Within r²SCAN on r²SCAN+rVV10 geometries, a surface Cu atom (bonded to H and 9 Cu, and to Si of the adsorbate; 0.2 Å above the adsorbate-free surface's top heavy atom) beside the adsorbed product of the step SiH2* → SiH* + H* (earlier: SiH4 dissociates at its bond to H, then the fragment gives H to the face) on clean Cu(111) surface (coverage 1.14 per nm²) (remark: the product may have lower forms) is found to have a Bader charge of Cu (ground state) of 0.12 e and a Bader charge of Cu (with the core hole, counting its charge) of 0.62 e.
Cu on Al's site in IrAl (Pm-3m) was studied in r2SCAN, where its Bader charge of Cu equals 0.28 e, its magnetic moment of Cu equals 0 μB, its relaxation volume equals -1.8 Å³, its shortest Cu-Ir distance equals 2.63 Å and its shortest Cu-Al distance equals 2.95 Å.
Within r2SCAN, Cu_Al in AlRh (Pm3̄m) is found to have a Bader charge of Cu of 0.14 e, a magnetic moment of Cu of 0 μB, a relaxation volume of -1.6 Å³, a shortest Cu-Rh distance of 2.61 Å and a shortest Cu-Al distance of 2.94 Å.